- Si(100)-(2×1), with one Cl on each dimer atom, one impact of a neutral 50 eV Xe atom, incident along the normal, aimed at a point 0.1 Å from the highest Si atom, on a line that passes 0.75 Å from Cl 1.9 Å above the top and 0.10 Å from Si at the top, slab at 0 K, depths below the host's highest atom, negative above it: r2SCAN molecular dynamics (remark: one trajectory, not a mean) kinetic energy of the projectile (at 1.3 fs) 50.02 eV, kinetic energy of the projectile (at 8.9 fs) 49.94 eV, kinetic energy of the projectile (at 16.5 fs) 49.17 eV, kinetic energy of the projectile (at 24.2 fs) 44.92 eV, kinetic energy of the projectile (at 32.7 fs) 32.43 eV, kinetic energy of the projectile (at 43.6 fs) 21.84 eV
- amorphous SiO2 with 4.1 Si-CH3 per nm², one impact of a neutral 15 eV Ar atom, normal incidence, aimed 0.1 Å from the highest Si atom, on a line passing 1.28 Å from H 1.7 Å above the top and 1.40 Å from C 0.8 Å above the top, slab at 0 K, depth measured below the host's highest atom, negative above it: r2SCAN molecular dynamics (remark: the total energy wasn't well conserved; one trajectory, not a mean; a learned potential made the glass) kinetic energy of the projectile (at 1.3 fs) 15.00 eV, kinetic energy of the projectile (at 8.8 fs) 14.93 eV, kinetic energy of the projectile (at 16.3 fs) 14.42 eV, kinetic energy of the projectile (at 23.8 fs) 12.86 eV, kinetic energy of the projectile (at 32.8 fs) 9.79 eV, kinetic energy of the projectile (at 44.8 fs) 3.07 eV
- hydroxylated monoclinic HfO2(-111), with 2.3 terminal OH, 2.3 bridging OH and 2.3 H2O per nm², one impact of a neutral 50 eV Ar atom, 0° incidence, line of flight 1.16 Å from H located 0.2 Å above the top and 1.18 Å from O located 0.3 Å under the top, surface temperature 0 K, at the frame of greatest force on the projectile: r2SCAN molecular dynamics (remark: the total energy wasn't well conserved; one trajectory, not a mean) kinetic energy of the projectile 4.71 eV